{"formula": "rhombohedral MoS2", "case": "sheet, 2-layer slab", "observed": "MoS2 (P63/mmc): electron affinity = 4 eV", "xc": "RPBE", "remark": "doubtful", "electron affinity χ [eV]": 4.05}
{"formula": "Li5NaCl4Br2", "sg": "#12", "xc": "PBEsol", "formation energy per atom [eV/atom]": -1.79}
{"formula": "SrCuSb", "sg": "P63/mmc", "case": "Sn substituting for Sb, 1 in 8", "xc": "revPBE+D3(BJ)", "remark": "doubtful: it includes the strain energy of another functional's geometry", "energy of substitution [eV]": 0.81}
{"formula": "TiHfN2", "sg": "#12", "case": "(010) surface plane, 6.1 Å thick film", "xc": "PET-MAD-S 1.6 (machine-learned potential)", "γ_surf [J/m2]": 3.02}
{"formula": "rock-salt CaTe", "sg": "#225", "case": "(110) surface plane, 8.9 Å thick film", "xc": "PBE+D3(BJ)", "E_vac − E_VBM [eV]": 4.43}
{"formula": "SnHfO4", "sg": "#30", "case": "(010) surface plane, 7.3 Å thick film", "xc": "vdW-DF-C09", "calculated lowest direct bandgap [eV]": 2.310}
{"formula": "ZnHg4Te5", "sg": "#44", "case": "(100) surface plane, 6.7 Å thick film", "xc": "optB88-vdW", "calculated bandgap energy [eV]": 1.29}
{"formula": "Sn6CuAu5", "sg": "#164", "xc": "r²SCAN", "density of states within about 0.4 eV of the Fermi energy [states/eV per atom]": 0.318}
{"formula": "HfZr3N4", "sg": "Pm-3m", "case": "Ta substituting for Hf, 1 in 4", "xc": "r²SCAN", "density of states within about 0.4 eV of the Fermi energy [states/eV per atom]": 0.296}
{"formula": "Al2InScN4", "sg": "#10", "xc": "PBEsol", "unit-cell edge length a [Å]": 5.247, "length of lattice vector b [Å]": 3.058, "lattice constant c [Å]": 5.321}
{"formula": "NbAlO4", "sg": "#60", "case": "(010) surface plane, 11.3 Å thick film", "xc": "PBE0", "E_vac − E_VBM [eV]": 8.29}
{"formula": "Al4P3As", "sg": "P-4m2", "case": "Ge substituting for P (site 2 of 2), under +1.5% of biaxial strain in the (001) plane, 1 in 12", "xc": "BLYP", "remark": "doubtful: it includes the strain energy of another functional's geometry", "energy of substitution [eV]": 2.26}